Computed values

With LDA, we obtain for perovskite SrTiO3 with 1 Sr replaced by La and 1 Ti by Al in a supercell of 4 formula units (lowest arrangement found, (001) film clamped to the lattice of SrMoO3, space group P1, pseudocubic axes a ≤ b, single domain at 0 K and fixed strain) (remark: the same calculation in r2SCAN+rVV10 missed its lab check; for one orientation of the dopants; the cell is polar, so this may be a frozen ferroelectric's response; omits the quantum motion that keeps real SrTiO3 non-polar) an isotropic average of the static dielectric tensor of 115, a static εr perpendicular to the film surface of 46.8, a static relative permittivity along the a axis of 147, a zero-frequency dielectric constant for E ∥ b of 152 and a total (ionic + electronic) dielectric constant in the c direction of 46.8.
With r²SCAN, we obtain for tetragonal (P42/nmc) ZrO2 with Gd on 6.25% of the cation sites and compensating vacancies on 1.56% of the O sites (clamped to the polar phase's (111) plane at -2% biaxial strain, in its own lowest orientation, one quasi-random Zr30Gd2O63 cell) (remark: the same calculation in r2SCAN+rVV10 missed its lab check; the tetragonal cell is distorted, and is tetragonal only on average) a mean static k value at fixed strain of 41.6, a static κ normal to the film at fixed strain, fourfold axis about 55° off the film normal of 50.7, an ε_min^S (static, smallest principal value) of 20.1, an intermediate principal static κ at fixed strain of 39.1 and a highest principal static k value at fixed strain of 65.6.
With GGA-PBEsol, we obtain for SrTiO3 (perovskite, 8 f.u. cell, 2 Sn in place of Ti) (one quasi-random cell, stress-free, space group Cc, pseudocubic axes a ≤ b ≤ c, single domain at 0 K and fixed strain) (remark: the same calculation in r2SCAN+rVV10 missed its lab check; a very soft mode makes the permittivity uncertain along one axis; functionals disagree over twofold along one direction; the cell is polar, so this may be a frozen ferroelectric's response; omits the quantum motion that keeps real SrTiO3 non-polar) an isotropic average of the static dielectric tensor of 247, a static relative permittivity along the a axis of 63.6, a zero-frequency dielectric constant for E ∥ b of 339 and a total (ionic + electronic) dielectric constant in the c direction of 339.
With HSE, we obtain for polar orthorhombic (Pca21) ZrO2 with Y on 6.25% of the cation sites and Ta on 6.25% of the cation sites (stress-free, one quasi-random Zr28Y2Ta2O64 cell) a mean static k value at fixed strain of 25.2, a static k value along the long a-axis at fixed strain of 21.3, a static dielectric tensor component ε22 at constant strain of 27.5 and an ε33^S (static, polar axis c) of 26.9.
Calculations on Sb-doped polar orthorhombic ZrO2 (Pca2₁) with Sb on 18.8% of cation sites and charge-compensating vacancies on 4.69% of O sites (unstressed, disorder represented by a single Zr26Sb6O61 quasirandom cell) with GGA-PBEsol yield a mean static k value at fixed strain of 28.5, a static k value along the long a-axis at fixed strain of 25.1, a static dielectric tensor component ε22 at constant strain of 30.2 and an ε33^S (static, polar axis c) of 30.1.
Calculations on tetragonal HfO2:Si (P42/nmc, Si at 6.25% of cations) (epitaxially strained to the (111) plane of the polar phase at 0% biaxial strain, in its own lowest-energy orientation, single Hf30Si2O64 SQS) with r²SCAN (remark: the same calculation in r2SCAN+rVV10 missed its lab check; the tetragonal cell is distorted, and is tetragonal only on average; linear only in small fields; functionals disagree widely) yield a mean static k value at fixed strain of 44.5, a static κ normal to the film at fixed strain, fourfold axis about 55° off the film normal of 40.9, an ε_min^S (static, smallest principal value) of 19.0, an intermediate principal static κ at fixed strain of 40.7 and a highest principal static k value at fixed strain of 73.9.
Calculations on perovskite SrTiO3 ((110) film clamped to the lattice of SrRuO3, space group Cc, pseudocubic axes a ≤ b, single domain at 0 K and fixed strain) with GGA-PBEsol (remark: the same calculation in r2SCAN+rVV10 missed its lab check; a very soft mode makes the permittivity uncertain normal to the film; functionals disagree over twofold along one direction; functionals disagree on how polar it is; the cell is polar, so this may be a frozen ferroelectric's response; omits the quantum motion that keeps real SrTiO3 non-polar) yield an isotropic average of the static dielectric tensor of 229, a static εr perpendicular to the film surface of 199, a static relative permittivity along the a axis of 240, a zero-frequency dielectric constant for E ∥ b of 240 and a total (ionic + electronic) dielectric constant in the c direction of 208.
With LDA, we obtain for monoclinic (P21/c) ZrO2 with Pb on 3.12% of the cation sites and compensating vacancies on 1.56% of the O sites (stress-free, one quasi-random Zr31PbO63 cell) a mean static k value at fixed strain of 20.1, an ε_min^S (static, smallest principal value) of 16.5, an intermediate principal static κ at fixed strain of 21.1 and a highest principal static k value at fixed strain of 22.6.